Calculations on In₄Ga₃N₂As₅ (space group R3m, no. 160) with PET-OMat-S (machine-learned potential) yield a volume of 23.2 Å³ per atom.
With r²SCAN, we obtain for intermetallic Fe₄Pt₃Ni₂ (space group C2/m, no. 12) a density of states within about 0.2 eV of the Fermi energy of 0.593 states/eV per atom, a spin polarisation of the electronic states near the Fermi level of -55.47 % and a highest spin moment of any atom of 3.129 μ_B.
With LDA, we obtain for the lithium scandium nickel silicide LiScNiSi (space group F4̄3m, no. 216) a m_e* of 0.97 m_0.
Calculations on ordered Nb₃In₀.₅Ga₀.₅ (space group Pm3̄, no. 200) ([111] axis strained uniaxially by -1.2%) with PET-OMAD-S (machine-learned potential) yield a volume of 17.5 Å³ per atom.
With PBEsol, we obtain for Mg2Mo4NiRh5 (space group I4/mmm) (-2% biaxial strain in the (001) plane) a density of states within about 0.4 eV of the Fermi energy of 0.665 states/eV per atom and a mean in-plane normal stress in the tension-positive convention of -8.014 GPa.
Calculations on intermetallic PdNi₂ (space group P3̄m1, no. 164) with WC yield an E_f of 0.08 eV per atom.
With rMGGAC, we obtain for intermetallic HfZr₄Zn (space group P4/mmm, no. 123) a density of states within about 0.2 eV of the Fermi energy of 1.128 states/eV per atom.
With SevenNet-0+D3(BJ) (machine-learned potential), we obtain for Ti3Br2Cl4 (space group P3m1) an E_f of -1.51 eV per atom.
With LDA, we obtain for strontium hexafluorogermanate (space group R3̄, no. 148) (remark: doubtful: it relaxed to a cell whose proportions differ from the given one's by over 8%) a m_e* of 0.65 m_0.
With PBEsol, we obtain for ScPTe (space group P4/nmm) a density of states within about 0.2 eV of the Fermi energy of 0.406 states/eV per atom.
With revTPSS, we obtain for hcp Ta (space group P63/mmc) a density of states within about 0.2 eV of the Fermi energy of 1.284 states/eV per atom.
With r²SCAN, we obtain for VMnIrNi (space group Pmmm) (remark: doubtful; without LO-TO splitting) a highest phonon wavenumber at q = 0 (without LO–TO splitting) of 280 cm^-1.